{"compound": "CaSiAs2S6", "space_group": "C2", "method": "r2SCAN+rVV10", "average volume per atom [Å³/atom]": 26}
{"compound": "KTlBr4", "space_group": "I41/a", "method": "r2SCAN+rVV10", "average volume per atom [Å³/atom]": 35}